Q: What does PBEsol on rescaled r2SCAN geometries give for Cl in an interstitial position in VN [P$\bar{6}$m2, #187] (ground-state site, kick-out geometry with Cl on the N site, Cl neighbors: 6 V and 9 N, matrix N shifted off-lattice, Cl source: HCl, by-product: H$_2$) (remark: not checked against measurements; the lowest interstitial has a host atom off its site, which may take a high barrier to reach; in the undisturbed crystal it would dissolve less, bind to vacancies much more strongly and perhaps move faster; the small cell strains the interstitial, raising its energy)?
A: The solution energy without ZPE correction is 9.21 eV and the zero-point-corrected dissolution energy (zero-point term from r²SCAN) is 9.24 eV.